First-principles data

| Crystal | Method | Remark | Em of the substitutional Mo–Rh vacancy pair along [310] [eV] | Em of the substitutional Mo–Rh vacancy pair along [-130] [eV] | Migration activation energy Em of interstitial(cy) Mo parallel to [310] [eV] | Migration activation energy Em of interstitial(cy) Mo parallel to [-130] [eV] |
|---|---|---|---|---|---|---|
| Mo diffusion along the Σ5 (001) twist grain boundary in fcc Rh | RPBE | the same calculation in r2SCAN missed its lab check | 0.80 | 0.84 | 0.77 | 0.77 |